GAM run on CoPd(10-11) slab (space group R-3m, #166), d_slab = 9.1 Å finished: work function = 4.6 eV